DFT results

compound & symmetry & case & functional & remark & result & observed \\
\hline
La2ZnTiO6 & R-3 & -3% biaxial strain in the (0001) plane & LDA & - & hole mass (harmonic mean over directions) 0.796 m_e & - \\
Sn4PtSe10 & P-3m1 & +3% [11-20] uniaxial strain, lateral dimensions fixed & r2SCAN+rVV10 & doubtful: the gap is so narrow that the bands may be crossed or inverted & theoretical band gap 0.02 eV & - \\
Fe2CoNi5 & Pmmm & - & PBEsol & - & longest distance from Fe to its first shell of neighbours 2.483 Å & - \\
ordered Mg0.25Zn0.75O & P3m1 & -1% (0001) biaxial strain & PET-OMat-S+D3(BJ) (machine-learned potential) & - & energy relative to the unstrained cell 1.613 meV/atom; mean in-plane stress, positive in tension -2.195 GPa & - \\
SnHg2SeTe2 & P3m1 & - & r2SCAN+rVV10 & doubtful: it includes the strain energy of another functional's geometry & formation energy -0.19 eV per atom & - \\
epsilon-iron monosilicide & P213 & ε_[001] = +2.4%, uniaxial & r²SCAN & - & energy relative to the unstrained cell 6.615 meV/atom; uniaxial stress, positive in tension 8.187 GPa & - \\
TiPt2NiSi4 & Pm & +2% (010) biaxial strain & PBEsol & - & density of states within about 0.2 eV of the Fermi level 0.618 states/eV per atom; energy relative to the unstrained cell 6.051 meV/atom; mean in-plane stress, positive in tension 3.165 GPa & - \\
InSn & P63/mmc & -1% (11-20) biaxial strain & MACE-MPA-0 (machine-learned potential) & - & energy relative to the unstrained cell 0.366 meV/atom; mean in-plane stress, positive in tension -0.210 GPa & - \\
ordered W0.5Mo0.5Si2 & C2/m & under biaxial strain of -4.5% in the (001) plane, other dimensions fixed & PBE & - & density of states within about 0.2 eV of the Fermi level 0.089 states/eV per atom & - \\
Sc2Ta2GaAs & F222 & -0.8% (010) biaxial strain & PBE & - & lattice constant a 5.239 Å; lattice constant b 8.965 Å; lattice constant c 9.239 Å; density 9.129 g/cm³; mean distance to the nearest neighbour 2.717 Å; shortest distance from As to its first shell of neighbours 2.620 Å & - \\
Sr2TiSnO6 & Fm-3m & keeping the Ba2TiSnO6 lattice & PBEsol & - & mean electron effective mass 0.47 electron masses & - \\
rock-salt SrO & Fm-3m & at 2 GPa & GW (G0W0@PBE) & - & theoretical smallest direct gap 5.042 eV & SrO (NaCl type, Fm-3m) at ambient pressure: smallest direct gap = 5.79 eV (single crystal, 2 K, direct gap at X point) \\
rutile-type zirconia & P42/mnm & +1.2% (100) biaxial strain & PBE & - & static dielectric constant 45.7 & unstrained ZrO2 (phase not stated): static permittivity = 25 (approximate value) \\
RhIrO4 & Cmmm & -2% biaxial strain in the (100) plane & PET-MAD-S 1.6 (machine-learned potential) & - & volume 10.2 Å³ per atom & - \\
TaW2CN2 & P-6m2 & - & PET-OMAD-S (machine-learned potential) & - & lowest optical phonon at the zone centre (negative if imaginary) 116.8 cm⁻¹ & - \\
ZnHfP2 & R3m & at 1 GPa & PBE & - & lattice constant a 4.040 Å; lattice constant c 19.23 Å; density 5.605 g/cm³; mean distance to the nearest neighbour 2.429 Å & - \\